Simulation summary

| Crystal | System | Functional | Remark | Shortest H_ads–Hf_surf bond distance [Å] | Maximum adsorption-induced B–H bond length change [Å] |
|---|---|---|---|---|---|
| B2H6 on clean monoclinic HfO2(001) | adsorbed as the whole molecule, 0.95 per square nanometre | r2SCAN+rVV10 | the surface is metastable, as it has a lower form; at best metastable, as a reacted form is lower in r2SCAN+rVV10; a bond of the surface opens | 2.20 | 0.034 |